DFT results

We ran RPBE on r²SCAN geometries on dissolved Si in Ti2N in P42/mnm (rich limits set by the pure elements or spontaneous vacancies, ignoring other compounds) (remark: the same calculation in r2SCAN missed its lab check) and found that its Ti-rich equilibrium activation enthalpy of diffusion via V_Ti, with its most stable site as the zero of energy is 7.03 eV and its activation energy for Ti-vacancy-mediated diffusion at equilibrium under N-rich conditions, referenced to the most stable site is 3.31 eV.